Simulation summary

Ir3O8 (Cmmm) by MACE-MPA-0 (machine-learned potential) -> lowest optical phonon at the zone centre (negative if imaginary) -96.52 cm⁻¹
lithium niobate (LiNbO3) (P4mm) by PBE -> lowest optical phonon at the zone centre (negative if imaginary) 168.0 cm⁻¹